Within mBEEF, a neutral vacant Cr site (Va_Cr) in W2CrSe4Te2 (No. 156) (36-atom supercell, referenced to the pure elements) (remark: doubtful: it includes the strain energy of another functional's geometry) is found to have a formation energy of -0.4 eV.
Within PBEsol, a neutral Al vacancy in CdAl2Te4 (P-42m) (28-atom cell, from the pure elements) is found to have a formation energy of 2.5 eV.
A neutral vacant Ge site (Va_Ge) (site 5 of 5) in ordered Si0.5Ge0.3125Sn0.1875 (No. 156) (64-atom supercell, referenced to the pure elements) was studied in PET-OMat-S (machine-learned potential), where its formation energy equals 2.4 eV.
A neutral vacant Ga site (Va_Ga) (8-fold site) in BaMg6Ga4 (No. 187) (33-atom supercell, referenced to the pure elements) was studied in rev-vdW-DF2 (remark: doubtful: it includes the strain energy of another functional's geometry), where its formation energy equals 1.0 eV.
Within vdW-DF-C09, a neutral vacant N site (Va_N) in TiMoN (No. 129) (24-atom supercell, referenced to the pure elements) (remark: doubtful: it includes the strain energy of another functional's geometry) is found to have a formation energy of 3.8 eV.
Within r2SCAN+rVV10, a neutral vacant O site (Va_O) (site 2 of 4) in AgNiSO4F (No. 2) (32-atom supercell, referenced to the pure elements) is found to have a formation energy of 2.9 eV.
Within mBEEF, a neutral Cu interstitial in TiSiO4 (P63mc) (36-atom cell, from the pure elements) (remark: doubtful: it includes the strain energy of another functional's geometry) is found to have a formation energy of 3.2 eV.
Within MACE-MPA-0 (machine-learned potential), a neutral Si-on-Ge antisite (site 3 of 6) in Ge3Si (R3m) (72-atom cell, Ge-rich) is found to have a formation energy of -0.1 eV.
A neutral interstitial H atom (H_i) in Eu2SO6 (No. 15) (36-atom supercell, referenced to the pure elements) was studied in r2SCAN, where its formation energy equals -1.1 eV.
A neutral vacant Te site (Va_Te) (site 1 of 4) in ordered CdS0.125Te0.875 (No. 38) (32-atom supercell, referenced to the pure elements) was studied in WC (remark: doubtful: it includes the strain energy of another functional's geometry), where its formation energy equals 2.5 eV.
Within HSE06, a neutral vacant Mo site (Va_Mo) (site 2 of 3) in Zr2TiMo3N6 (No. 149) (36-atom supercell, referenced to the pure elements) (remark: doubtful: it includes the strain energy of another functional's geometry) is found to have a formation energy of 3.1 eV.
Within MACE-MPA-0+D3(BJ) (machine-learned potential), a neutral vacant As site (Va_As) in Cs4Au2AsBi (No. 38) (32-atom supercell, referenced to the pure elements) is found to have a formation energy of 1.8 eV.
A neutral vacant Mo site (Va_Mo) in MoPd4 (No. 87) (in the molybdenum-rich limit, using a cell of 30 atoms) was studied in r2SCAN, where its formation energy equals 1.9 eV.
A neutral interstitial C atom (C_i) in ScPd2In7 (No. 139) (30-atom supercell, referenced to the pure elements) was studied in SevenNet-l3i5 (machine-learned potential), where its formation energy equals 1.4 eV.
A neutral vacant Sr site (Va_Sr) in SrCuSi3 (No. 107) (25-atom supercell, referenced to the pure elements) was studied in HSE06 (remark: doubtful: it includes the strain energy of another functional's geometry), where its formation energy equals 3.2 eV.
A neutral Sb-on-In antisite (Sb_In) (site 1 of 3) in ordered In0.375Ga0.5Al0.125Sb (No. 8) (48-atom supercell, referenced to the pure elements) was studied in r2SCAN (remark: doubtful), where its formation energy equals 1.7 eV.
A neutral N-on-C antisite (N_C) (next to 3 Hf and 3 Ta) in Hf2TaC2N (No. 156) (54-atom supercell, referenced to the pure elements) was studied in PBEsol, where its formation energy equals -1.3 eV.
A neutral Bi-on-In antisite (Bi_In) (site 3 of 3) in BiIn3Sb2Te9 (No. 1) (30-atom supercell, referenced to the pure elements) was studied in MACE-MPA-0 (machine-learned potential) (remark: doubtful: it includes the strain energy of another functional's geometry), where its formation energy equals 0.1 eV.
A neutral Bi-on-Te antisite (Bi_Te) (site 4 of 4) in BiTe2 (No. 12) (in the tellurium-rich limit, using a cell of 36 atoms) was studied in rVV10, where its formation energy equals 0.8 eV.
Within HSE06, a neutral vacant Mo site (Va_Mo) (next to 8 Mo) in TiTa2Mo5 (No. 139) (32-atom supercell, referenced to the pure elements) (remark: doubtful: it includes the strain energy of another functional's geometry) is found to have a formation energy of 5.0 eV.
Within r2SCAN, a neutral vacant Hg site (Va_Hg) in ordered Mg0.5Hg0.5SnTe2 (No. 10) (32-atom supercell, referenced to the pure elements) is found to have a formation energy of 0.0 eV.
Within r2SCAN, a neutral vacant Sr site (Va_Sr) in SrSc2O4 (No. 227) (56-atom supercell, referenced to the pure elements) (remark: doubtful: it includes the strain energy of another functional's geometry) is found to have a formation energy of 9.5 eV.
Within PBEsol, a neutral vacant Nb site (Va_Nb) in TiNbCAs (No. 186) (32-atom supercell, referenced to the pure elements) is found to have a formation energy of 4.8 eV.
A neutral vacant Ga site (Va_Ga) (5-fold site) in Mg3Ga2O6 (No. 160) (33-atom supercell, referenced to the pure elements) was studied in AM05 (remark: doubtful: it includes the strain energy of another functional's geometry), where its formation energy equals 9.0 eV.
A neutral H vacancy (site 2 of 2) in HfSeH2 (R3m) (32-atom cell, from the pure elements) was studied in HSE06 (remark: doubtful: it includes the strain energy of another functional's geometry), where its formation energy equals 0.6 eV.
Within PBEsol, a neutral interstitial H atom (H_i) in Ga6NP2As3 (No. 5) (36-atom supercell, referenced to the pure elements) is found to have a formation energy of 0.6 eV.
Within r2SCAN+SOC, a neutral Pt vacancy in Sc2IrPt (Cmmm) (32-atom cell, from the pure elements) (remark: doubtful: it includes the strain energy of another functional's geometry) is found to have a formation energy of 1.9 eV.
A neutral vacant S site (Va_S) in MgPbSSe (No. 10) (32-atom supercell, referenced to the pure elements) was studied in r2SCAN, where its formation energy equals 2.7 eV.
Within MS1, a neutral Zr vacancy (next to 4 C and 2 N) in ZrNbCN (Pmm2) (32-atom cell, from the pure elements) (remark: doubtful: it includes the strain energy of another functional's geometry) is found to have a formation energy of 5.0 eV.
Within MS1, a neutral N vacancy (site 1 of 3) in Hf3Zr3CN3 (Cm) (30-atom cell, from the pure elements) (remark: doubtful: it includes the strain energy of another functional's geometry) is found to have a formation energy of 3.4 eV.
A neutral vacant In site (Va_In) (10-fold site) in In5Al (No. 69) (in the indium-rich limit, using a cell of 24 atoms) was studied in PBEsol (remark: doubtful), where its formation energy equals 0.3 eV.
A neutral vacant Si site (Va_Si) (next to 3 Al and 6 Y) in YAlSi (No. 157) (27-atom supercell, referenced to the pure elements) was studied in r2SCAN, where its formation energy equals 2.2 eV.